Computed values

According to SevenNet-l3i5 (machine-learned potential), W₂CoPt₂Si₄ (space group P3m1) has an enthalpy of formation of -0.14 eV/atom.

At the r2SCAN meta-GGA level, Co2Al2Si (space group P-3m1) shows a density of states within about 0.2 eV of the Fermi energy of 0.588 states/eV per atom, a VRH shear modulus G of 105.8 GPa, a polycrystalline Young's modulus (Hill) of 264.3 GPa, an elastic modulus C11 of 312.8 GPa, an elastic modulus C12 of 136.5 GPa and an elastic modulus C13 of 89.34 GPa.

According to PBEsol+D3(BJ), C₄H₆Te₂ (space group Fdd2) has an atomic volume of 13.6 Å3/atom.

At the AM05 level, Cu₂YMnSe₄ (space group I4̄2m) shows a density of states within about 0.2 eV of the Fermi energy of 0.520 states/eV per atom, a DOS spin polarization near E_F of 98.80 % and a maximum local spin moment of 3.716 Bohr magnetons.